acetic acid adsorbed on bare C54-TiSi2(001), molecular adsorbate, areal density 0.64 nm⁻² by r2SCAN+rVV10 (remark: the thin slab distorts; the surface is metastable, as it has a lower form) => length of the shortest adsorbate-to-surface O-Ti bond 2.15 angstrom, length of the shortest adsorbate-to-surface C-Si bond 1.98 angstrom, length of the shortest adsorbate-to-surface O-Si bond 1.83 angstrom, largest-magnitude change in C-O bond length on adsorption (signed) 0.219 angstrom, largest Δr(C–C) upon adsorption 0.007 angstrom, largest-magnitude change in C-H bond length on adsorption (signed) 0.006 angstrom
Si$_{0.5}$Ge$_{0.5}$(100)(2×1) with one Cl per dimer atom, after Cl-to-F exchange of 4.9 Cl/nm², A = 1.23 nm² per surface cell by HSE06//r2SCAN+rVV10 (remark: a rebuilt layer, which a real surface needn't reach; one random arrangement of the alloy; r2SCAN+rVV10 missed its lab check on level shifts) => HOMO level of the slab's upper half relative to vacuum -6.24 eV, lowest unoccupied eigenvalue of the upper half of the slab, aligned to the vacuum level -5.50 eV
O_i near the a-Al$_{2}$O$_{3}$/a-InGaZn$_{4}$O$_{7}$ interface, amorphous InGaZn$_{4}$O$_{7}$ side of interface no. 2, distance 0.6 Å, bonding environment (1 In, 1 O, 1 Zn) for q = 0 and (1 Al, 2 In, 1 Zn) for q = -2 by HISS (remark: one site in one model; a metastable level in HSE06; the glass itself may hold the carrier; not converged with the cell's size; the same calculation in HSE06 missed its lab check) => 0/-1 trap level above the valence band edge of amorphous InGaZn$_{4}$O$_{7}$ 2.48 eV
diamond (carbon), $\mathrm{Ti_{i}}$ defect, uncharged by PBEsol (remark: from a small supercell, whose images affect the defect strongly) => on-site force constant of Ti along the softest direction 53.9 eV/Å², Ti self-force constant in the principal direction of intermediate stiffness 53.9 eV/Å², Ti self-force constant along the stiffest principal axis 104 eV/Å²
amorphous In-Ga-Zn-O (In:Ga:Zn = 2:2:1), Ga atom (with a share of the trapped electrons; neighbours O at 1.83, 1.92 and 1.93 Å; nearest metal In at 2.58 Å; 2.47 Å from the defect) at interstitial H (charge -1; as a hydroxyl; nearest metals Zn at 2.4 Å, Ga at 2.5 Å, In at 2.5 Å, In at 3.0 Å and Ga at 3.2 Å) by r2SCAN ΔSCF (remark: not checked against measurements; a learned potential made the glass; it may ionize in a larger cell; metals trap two of the electrons, and in HSE06 such forms are almost never as stable as charge +1; without the cell's charged background, about 0.2 eV higher per unit of positive charge) => Ga 2p XPS binding energy shift vs. the mean over Ga atoms in the defect-free film -0.66 eV
the reaction CHCC* → CCC* + H* on Al/Co-terminated CoAl(110) by r2SCAN+rVV10//rev-vdW-DF2 (remark: not checked against measurements; the energy of spin polarization is rev-vdW-DF2's; the program warned about an electronic state; the slab's lower magnetic state isn't used) => energy of reaction with all species adsorbed separately -0.19 eV
a-SiO$_{2}$ (4.1 OH/nm²), tetrakis(dimethylamido)hafnium adsorbed on a full inhibitor layer of HCOOH (bound by HCOOH + OH* → CHO2* + H2O; 4.1 per nm²), surface cell area 1.45 nm², p = 10 Pa by transition-state theory on r2SCAN+rVV10 (remark: not checked against measurements; one patch of a glass that a learned potential made; the slab has a lower form; with estimated vibrations) => lg θ$_{eq}$ for molecular adsorption at 250 °C, with no reactions considered -10.4
gaseous SH(OiPr), name: hydrido(isopropoxo)sulfur by ωB97M-V//ωB97X-D3(BJ) => S 3p character of the excess-electron orbital in the relaxed anion 85 %, O 2p character of the excess-electron orbital in the relaxed anion 10 %, root-mean-square radius of the excess electron's orbital at the optimized anion geometry 1.6 angstrom
C15 Al$_{2}$La, cell and coordinates from the r²SCAN meta-GGA by r2SCAN + spin-orbit coupling + Boltzmann transport with a constant mean free path (remark: the same calculation in r2SCAN missed its lab check) => low-field ordinary Hall constant at 295 K (positive if hole-like) 3.72 ×10⁻¹⁰ m³/C
antipolar orthorhombic (Pbca) ZrO2 with Mg on 3.12% of the cation sites and compensating vacancies on 1.56% of the O sites, clamped to the polar phase's (111) plane at -1% biaxial strain, in its own lowest orientation, one quasi-random Zr31MgO63 cell by PBEsol (remark: not checked against measurements) => energy relative to the polar orthorhombic Pca2_1 film -11.2 meV per formula unit
polar orthorhombic (Pca21) HfO$_{2}$ with Sc on 12.5% of the cation sites and compensating vacancies on 3.12% of the O sites, film orientation (111), -2% biaxial strain, Hf$_{28}$Sc$_{4}$O$_{62}$ simulation cell, one quasi-random structure by r2SCAN+rVV10 => average QTAIM atomic charge of Sc 2.12 e, average QTAIM atomic charge of Hf 2.72 e, average QTAIM atomic charge of O -1.36 e
gas-phase reaction SbH2(OSiMe3) → SbH2 + OSiMe3 by ωB97M-V//PBE0-D3(BJ) (remark: not checked against measurements) => BDE at 298 K 331.1 kJ mol⁻¹, reaction Gibbs free energy at 298 K and 1 bar 283 kJ mol⁻¹, reaction Gibbs free energy at 500 K and 1 bar 248 kJ mol⁻¹, reaction Gibbs free energy at 700 K and 1 bar 214 kJ mol⁻¹
isolated system of one neutral nitrogen atom and one neutral indium atom, lowest-energy state found, with respect to the isolated atoms by scalar-relativistic ωB97M-V (remark: not checked against measurements) => pair interaction energy at an interatomic distance of 1.6 Å 1.465 eV, pair interaction energy at an interatomic distance of 1.8 Å -0.936 eV, pair interaction energy at an interatomic distance of 2 Å -1.615 eV
TiN (100), bare, MoCl5 adsorbed on a full inhibitor layer of aniline (bound by aniline → C6H6N* + ½ H2; 4.5 per nm²), less one molecule per cell,, slab cell with a surface area of 1.78 nm² by transition-state theory on rev-vdW-DF2//r2SCAN+rVV10 (remark: not checked against measurements; the adsorbed precursor is ionized, so this holds only at about one per cell; with estimated vibrations) => activation energy for molecular desorption from the Arrhenius equation at 400 °C 1.00 eV, log10[k$_{des}$,mol (s⁻¹)] at 250 °C 7.2, log10[k$_{des}$,mol (s⁻¹)] at 400 °C 9.4, log10[k$_{des}$,mol (s⁻¹)] at 550 °C 10.7
amorphous In-Zn oxide (In:Zn = 2:1), In atom (with a share of the trapped electrons; neighbours O at 2.19, 2.20, 2.30, 2.32 and 2.32 Å; nearest metal In at 3.04 Å; 2.42 Å from the defect) at interstitial H (charge -1; as a hydroxyl; nearest metals In at 2.3 Å, Zn at 2.3 Å, In at 2.4 Å, In at 2.5 Å and In at 2.9 Å) by LAK ΔSCF on r2SCAN geometries (remark: not checked against measurements; a learned potential made the glass; it may ionize in a larger cell; metals trap two of the electrons, and in HSE06 such forms are almost never as stable as charge +1; includes a lasting rearrangement of the glass; without the cell's charged background, about 0.2 eV higher per unit of positive charge) => In 3d XPS binding energy shift vs. the mean over In atoms in the defect-free film -0.36 eV
gas-phase dissociative electron attachment e⁻ + Si(iBu)F2 → SiF2 + iBu⁻ by B2GP-PLYP-D3(BJ)//ωB97X-D3(BJ) (remark: not checked against measurements) => thermochemical onset at 0 K 1.68 eV
isolated system of one neutral aluminum atom and one neutral copper atom, lowest-energy state found, μ > 0 for Cu(δ+) polarity by scalar-relativistic r2SCAN => dipole moment function μ(R) at R = 0.2 Å -5.86 D, dipole moment function μ(R) at R = 0.25 Å -4.07 D, dipole moment function μ(R) at R = 0.3 Å -3.72 D, dipole moment function μ(R) at R = 0.35 Å -2.53 D, dipole moment function μ(R) at R = 0.4 Å 0.18 D, dipole moment function μ(R) at R = 0.45 Å 0.73 D
the aqueous oxidation of the Ge-Si bond of Ge(OSiH3)3-SiH3 (a cluster model of SiGe under its native oxide) by H2O2, 3 further explicit waters, etchant at 1 mol/L, multistep oxidation by ωB97M-V/C-PCM//B3LYP-D4 (remark: this method missed its lab check; the change with temperature is unreliable; ωB97M-V's barriers for Ge and SiGe are far above those from measured etch rates) => log10 k (Eyring, per bond, k in s⁻¹, 80 °C, 1 M etchant) -1.7
SiMe2(NMe2)2 adsorbed on bare rutile SnO2(110), coverage 0.78 per nm², reacted: split into SiC4H12N (on O) and C2H6N (on Sn), 1 Si-N bond opened by rev-vdW-DF2//r2SCAN+rVV10 (remark: not checked against measurements; depends on the slab's thickness; other products may be lower) => reaction energy for chemisorption from the gas, with reaction at the surface (negative = exothermic) -2.37 eV
the reaction Ta(NH3)Cl4* → Ta(NH3)Cl3* + Cl* on N-terminated ε-TaN(10-11) by r2SCAN+rVV10//rev-vdW-DF2 (remark: this method puts whole depositions too far uphill) => energy of reaction with all species adsorbed separately -1.18 eV
NiSi2 in Fm-3m, interstitial O by PBEsol (remark: not checked against measurements; the real crystal may never be dilute in its defects) => formation energy relative to the most stable O site in the extreme Ni-rich limit, where a native defect has zero formation energy 0.00 eV, formation energy relative to the most stable O site in the extreme Si-rich limit, where a native defect has zero formation energy 1.02 eV, defect formation energy relative to the lowest-energy O site, with chemical potentials halfway between their extremes 0.31 eV
decomposition of adsorbed Rh(C2H5)Cl2 to adsorbed RhCl2 and adsorbed C2H5 on the Rh(111) surface by RPBE//rev-vdW-DF2 (remark: this method puts whole depositions too far uphill) => energy of reaction with all species adsorbed separately -0.02 eV
host Zn-O bond close to the interface of an amorphous HfO$_{2}$ film on amorphous InGaZn$_{4}$O$_{7}$, 0.2 Å into the amorphous HfO2 from interface 1, total charge 0, reaction: among the atoms of Zn-O + HF, a step that breaks Zn-O, Zn-O, Hf-O, Hf-F, Hf-O, Hf-O, Hf-F, Hf-O and O-H and forms Ga-O, Hf-O, Hf-O, Hf-O, Hf-F, Hf-F and O-H by r2SCAN + transition-state theory with a kT/h prefactor (remark: one path at one site in one model; a more direct path may be much lower; not checked against measurements) => log10(k$_{f}$/s⁻¹) with zero-point energy correction at 125 °C -7.4, log10(k$_{f}$/s⁻¹) with zero-point energy correction at 400 °C 1.1, log10 k$_{r}$ (s⁻¹, ZPE-corrected, T = 125 °C) -2.7, log10 k$_{r}$ (s⁻¹, ZPE-corrected, T = 400 °C) 3.9
the reaction cyclo[C(CH3)CH2CH2CHCH]* → MeCpH* + H* on Sc/Si-terminated ScSi(010) (axes c < a < b), MeCpH: 1-methylcyclopentadiene by r2SCAN+rVV10//rev-vdW-DF2 (remark: not checked against measurements; the program warned about an electronic state) => energy of reaction with all species adsorbed separately 0.08 eV
zirconium orthosilicate in I4$_{1}$/amd, tetragonal, $\mathrm{V_{Si}}$ defect, charge -3, spin 1/2, about Cs symmetry, nucleus: Zr with 8 O at 1.91 to 2.37 Å, 4.52 Å from the atom with the most spin by DD-PBE0 on HSE06 geometries (remark: this charge is never the stable one; the isotropic part is numerically unsure by about 3 MHz; the isotropic part lacks core polarization) => a$_{iso}$(⁹¹Zr) -3.11 MHz
K adatom on free-standing DV-graphene with 4 rim C atoms exchanged for N, TS for passing through the sheet by r2SCAN+rVV10 => out-of-plane distance from the center plane of the sheet 0.00 angstrom, QTAIM charge of K 0.80 e, nearest-neighbor K–N distance 2.25 angstrom, nearest-neighbor K–C distance 2.73 angstrom, E$_{def}$(sheet) 2.42 eV
MgO in Fm-3m, Hg on Mg's site, in its lowest form at each charge by r²SCAN (remark: one charge would lose its carrier to a band; not checked against measurements) => transition level ε(2+/+) measured from the VBM -0.04 eV, dε(+2/+1)/dP, referenced to the VBM -4 meV/GPa, pressure coefficient of the (+2/+1) transition level relative to the conduction band, as depth below the CBM 66 meV/GPa
isolated system of one neutral oxygen atom and one neutral xenon atom, lowest-energy state found, with respect to the isolated atoms by scalar-relativistic Hartree-Fock (remark: not checked against measurements) => pair interaction energy at an interatomic distance of 0.5 Å 873.0 eV, pair interaction energy at an interatomic distance of 0.6 Å 500.7 eV, pair interaction energy at an interatomic distance of 0.7 Å 307.5 eV, pair interaction energy at an interatomic distance of 0.8 Å 196.0 eV, pair interaction energy at an interatomic distance of 0.9 Å 124.1 eV, pair interaction energy at an interatomic distance of 1 Å 76.59 eV
superlattice of alternating rutile TiO$_{2}$ and GeO$_{2}$ layers in the (001) orientation, alternating 7 and 1 cation layers, stress-free, space group C2/m by r2SCAN+rVV10 (remark: not checked against measurements) => proportion of the valence band edge derived from oxygen states 0.98, fractional contribution of titanium to the conduction band edge 0.90, fractional contribution of oxygen to the conduction band edge 0.06
CuAl in C2/m, Al vacancy, the 2d Al site, cell with β = 125° by RPBE + dilute-defect thermodynamics (remark: not checked against measurements) => effective defect formation energy in the stoichiometric compound at low temperature 0.86 eV
gas-phase reaction Hf(CH3O)3Cp + cyclo[OSiH2OSiH2OSiH2] → Hf(OSiH2OSiH2OSiH2OCH3)(CH3O)2Cp, second reactant: a molecular model of a siloxane ring of three Si; surface modeled: silica by PW6B95-D3(BJ)//ωB97X-D3(BJ) (remark: not checked against measurements) => 298 K activation enthalpy for the singlet channel measured from the separated-reactant asymptote -41.5 kJ mol⁻¹
Al-terminated CsCl-type NiAl(100) under a thin melt-quenched Al2O3 layer, layer atom density 50 per nm², sample mean (N = 2), simulation cell area 131 Å² by r2SCAN + Boltzmann transport (remark: this method missed its lab check on pure metals; a learned potential made the layer) => surface diffuseness 1 − p (0 = fully specular) 0.675, (ρ − ρ$_{bulk}$)·d per surface of a thick film 7.67 μΩ cm nm